First-principles data

| Compound | Symmetry | Functional | Calculated VBM–CBM gap [eV] |
|---|---|---|---|
| IrPtAg2Al4 | P4mm | WC | 0.00 |